| crystal | symmetry | case | method | result |
|---|---|---|---|---|
| orthorhombic Pd2CoTi3Ge3 | Amm2 | biaxially strained by +0.5% in the (001) plane | r2SCAN+rVV10 | density of states within about 0.2 eV of the Fermi level 0.758 states/eV per atom |
| orthorhombic SnMo5 | Cmmm | - | r²SCAN | density of states within about 0.2 eV of the Fermi level 0.871 states/eV per atom |
| 1T''-VTe2 | C2/m | +5.4% shear strain between [100] and [010] | rev-vdW-DF2 | density of states within about 0.2 eV of the Fermi level 0.571 states/eV per atom; energy relative to the unstrained cell 7.651 meV/atom; shear stress 1.830 GPa |
| rhombohedral Au6Ni | R-3m | - | r²SCAN | density of states within about 0.2 eV of the Fermi level 0.397 states/eV per atom |